DFT results

According to PET-MAD-S 1.6 (machine-learned potential), zinc-blende ZnS (F-43m) (+1.5% shear strain between [001] and [110]) has a lowest zone-centre optic mode frequency (negative when imaginary) of 275.4 cm-1.
According to DFT-PBE, hexagonal BaVSe3 (P6_3/mmc, #194) (NM calculation) has an electronic density of states near the Fermi level (within about 0.2 eV) of 0.990 states/eV per atom and an energy relative to the ferromagnetically initialized configuration of 118.3 meV per V atom.
At the DFT-PBE level, Na2In3Sn2Pb (Pmmm, #47) shows a calculated bandgap energy of 0.00 eV.
According to DFT-PBE, GeSi2N4 (Cc, #9) (uniaxial [010] strain of -0.8%) has a calculated minimum direct band gap of 3.377 eV.
At the DFT-PBE level, RuPd2NiSi4 (Pm, #6) (uniaxial [100] strain of +1.2%) shows a mean atomic volume of 14.1 Å³ per atom.
According to PBE+U, KNiV3O9 (R3) has a largest atomic spin magnetic moment of 1.790 μB.
At the DFT-PBEsol level, NiAs-type CoAs shows a formation energy from the elements of -0.32 eV/atom. Measurements on CoAs (Pnma) find a formation enthalpy of -40.6 kJ/mol (298.15 K).
According to PET-MAD-S 1.6+D3(BJ) (machine-learned potential), Ba2ZrTiO6 (Amm2, #38) (+2% isotropic strain within the (100) plane) (remark: without LO-TO splitting) has a highest phonon wavenumber at q = 0 (without LO–TO splitting) of 727 cm-1.
At the LAK level, Mg2AsCl (R3m, #160) (under biaxial strain of +3% in the (0001) plane, other dimensions fixed) shows an E_strain of 15.28 meV atom⁻¹ and a mean in-plane stress σ_∥ (positive = tensile) of 2.897 GPa.
According to PET-MAD-S 1.6 (machine-learned potential), VMo3N4 (P2/m) has a lowest zone-centre optic mode frequency (negative when imaginary) of -220.3 cm-1.
According to PET-OMAD-S+D3(BJ) (machine-learned potential), BiSbSe2Te (R3m, #160) has a stiffness matrix element C44 of 44.81 GPa.
According to PBE+D3(BJ), AlB3N4 (Imm2) has a lattice parameter a of 2.638 Å, a b-axis lattice constant of 13.29 Å, a unit-cell edge length c of 4.707 Å, a density of 2.324 g cm⁻³ and an average nearest-neighbour interatomic distance of 1.499 Å.